{"formula": "CuMoTiZr", "sg": "#216", "xc": "HSE06", "density of states within about 0.4 eV of the Fermi level [states/eV per atom]": 0.610}
{"formula": "HfSe7Te3Zr4", "sg": "#156", "xc": "LDA", "remark": "doubtful: the average over energy may be far from the value at the Fermi level itself, and can even change the other way", "density of states within about 0.4 eV of the Fermi level [states/eV per atom]": 0.268}